DFT results

With hybrid DFT (HSE06), we obtain for cesium thallium fluoride (Cs3TlF4) (space group R3m) (ε_biax = -1% in the (0001) plane) a minimum optical phonon frequency ω_min at the Γ point (imaginary modes negative) of 37.16 1/cm.